Calculated properties

Ni(111)/Sr-ended SrZrO<sub>3</sub>(101)
functional: r²SCAN+rVV10
separation between the metal and substrate slabs: 2.43 angstrom

Ir(111) on NaCl(001) (rock salt structure)
functional: r²SCAN+rVV10
separation between the metal and substrate slabs: 2.71 angstrom

Co(0001) on Li2CO3(001) (zabuyelite structure)
functional: r²SCAN+rVV10
separation between the metal and substrate slabs: 2.67 angstrom

Ta(110)/polar orthorhombic hafnia-type HfO<sub>2</sub>(210)
functional: r²SCAN+rVV10
separation between the metal and substrate slabs: 1.38 angstrom

Ag(111)/corundum-type Al<sub>2</sub>O<sub>3</sub>(01−12)
functional: r²SCAN+rVV10
separation between the metal and substrate slabs: 2.38 angstrom

Cr(110)/Na<sub>2</sub>O(111)
functional: r²SCAN+rVV10
separation between the metal and substrate slabs: 2.99 angstrom

Ir(001)/NaF(110)
functional: r²SCAN+rVV10
separation between the metal and substrate slabs: 2.37 angstrom

CuPd(110)/CaTiO<sub>3</sub>(001)
functional: r²SCAN+rVV10
separation between the metal and substrate slabs: 1.73 angstrom

Au(111)/CaO(110)
functional: r²SCAN+rVV10
separation between the metal and substrate slabs: 2.49 angstrom

Au(111) on HfO2(001) (tetragonal zirconia structure)
functional: r²SCAN+rVV10
separation between the metal and substrate slabs: 2.63 angstrom

TiAl(101)/baddeleyite-type ZrO<sub>2</sub>(−111)
functional: r²SCAN+rVV10
separation between the metal and substrate slabs: 1.23 angstrom

Fe(110) on Sb2O3(100) (valentinite structure)
functional: r²SCAN+rVV10
separation between the metal and substrate slabs: 2.11 angstrom

Rh(001) on YTaO4(−111) (M′-fergusonite structure)
functional: r²SCAN+rVV10
separation between the metal and substrate slabs: 1.86 angstrom

Na(110) on Sr-ended SrHfO3(101) (orthorhombic perovskite structure)
functional: r²SCAN+rVV10
separation between the metal and substrate slabs: 2.72 angstrom

Cu(001)/β-gallia-type Ga<sub>2</sub>O<sub>3</sub>(100)
functional: r²SCAN+rVV10
separation between the metal and substrate slabs: 2.23 angstrom

Os(0001)/ZnWO<sub>4</sub>(010)
functional: r²SCAN+rVV10
separation between the metal and substrate slabs: 2.03 angstrom